Calculated properties

When EuLiFr$_{2}$Cl$_{6}$ (Fm-3m, #225) is calculated with r²SCAN+rVV10, the net magnetic moment is 0.60 μB/atom.

We ran r2SCAN meta-GGA on AlCoMnB$_{2}$ (Amm2, #38) and found that its net magnetic moment is 0.00 μB/atom.

We ran r2SCAN meta-GGA on PtNi$_{3}$ (I4/mmm, #139) and found that its net magnetic moment is 0.69 μB/atom. Experimentally, Ni0.75Pt0.25 (alloy) has a saturation moment per atom of 0.44 μB.

When Ti$_{2}$CrNa$_{2}$S$_{6}$ (C2/m, #12) is calculated with r2SCAN meta-GGA, the net magnetic moment is 0.36 μB/atom.